Simulation summary

Si on Hf's site near the interface of monoclinic HfO2(001) on amorphous SiO2, 0.4 Å into the monoclinic HfO2 from interface 2, at a site bonded to 7 O; r2SCAN (remark: one site in one model; a metastable level in HSE06; includes a wider rearrangement of the stack; involves a charge at which the stack's own anions bond to each other; the same calculation in HSE06 missed its lab check); thermodynamic transition level ε(+2/+1) referenced to the valence band maximum of monoclinic HfO₂: 0.59 eV